Simulation summary

| Crystal | Space group | Case | Method | Remark | Result |
|---|---|---|---|---|---|
| YSn$_3$ | Fm-3m, #225 | at 3 GPa | RPBE | - | computed band-gap energy 0.00 eV |
| La3Y3TaNbO14 | P1 | +0.8% biaxial strain in the (001) plane | SCAN | doubtful | effective mass of electrons 1.66 m₀ |
| PtCu$_2$Al | C2/m, #12 | -2% uniaxial strain along [100] | GGA-PBE | - | a-axis lattice constant 9.008 Å; b 2.799 Å; c 4.415 Å; crystal density 10.73 g/cm^3; average nearest-neighbour interatomic distance 2.601 Å; minimum first-shell distance around Al 2.614 Å |
| Pb$_2$HgSeTe$_2$ | I4mm, #107 | - | LDA | doubtful: it includes the strain energy of another functional's geometry | formation enthalpy -0.24 eV/atom |